First-principles data

[PBEsol] In3Ga3NAs5 (Pm), +1.6% strain applied along the [001] axis: calculated band gap Eg = 0.00 eV
[PET-OMAD-S (machine-learned potential)] SnSi5Ge6 (Cm): volume = 22.3 Å³/atom
[LDA] Pb8SSe4Te3 (P3m1): hole eff. mass (directional harmonic avg.) = 0.841 m0
[PBE] Hf2MoN3 (P-3m1): volume = 11.2 Å³/atom
[r2SCAN] NaMnVO4 (Pnma): highest spin magnetic moment among all atomic sites = 4.490 Bohr magnetons
[PBEsol] Ta3SbO10 (Pmm2), +1.2% strain applied along the [001] axis: hole eff. mass (directional harmonic avg.) = 2.179 m0, strain-induced change in total energy = 1.615 meV/atom, uniaxial stress (tension positive) = 3.285 GPa
[PBE] WCrSe6 (P4/mmm): DOS within ~0.2 eV of EF = 0.949 states/eV per atom, spin polarization near EF = 39.68 %, highest spin magnetic moment among all atomic sites = 2.557 Bohr magnetons
[SevenNet-l3i5 (machine-learned potential)] YSc2N3 (C2/m): total energy with respect to the P2/m-ordered phase = -15.69 meV/atom
[PBEsol] ordered Hf0.75Ti0.25N (Pm-3m): volume = 10.9 Å³/atom
[PBEsol] BST50 (Cm), (001) biaxial strain, ε = +4.5%: a-axis lattice constant = 5.832 angstrom, b-axis lattice constant = 5.824 angstrom, lattice parameter c = 7.632 angstrom, density = 5.338 g/cm³, average nearest-neighbor distance ⟨dNN⟩ = 2.025 angstrom, minimum first-shell distance around O = 1.844 angstrom
[PBE] Y2Co2Hg (P4/mbm): E_form = -0.25 eV/atom
[GLLB-SC] scandium aluminate (R3c), (0001) biaxial strain, ε = +3%: hole eff. mass (directional harmonic avg.) = 1.072 m0